formula	system	functional	remark	ΔΦe, positive for increasing effective work function [eV]
Cl interstitial in a metal–insulator–metal stack of amorphous HfO2 with Ru(0001) electrodes	1.8 Å from the outermost atomic plane of the electrode at interface 1, 10.5×10¹³ cm⁻²	PBEsol	one site in one model; only its sign was checked against measurements	0.02